| crystal | symmetry | system | functional | ε(0) |
|---|---|---|---|---|
| Ba2AlNbO6 | Fm-3m | +1% uniaxial strain along [111] | DFT (PBEsol) | 27.5 |
| RbKPtH2 | R3m | - | DFT (r2SCAN) | 5.6 |
| layered perovskite K₂SrTa₂O₇ | - | 9 GPa | DFT (r2SCAN) | 28.1 |
| tetragonal Li2 Na1 O4 V1 | I4̄2m | - | DFT (r2SCAN) | 7.5 |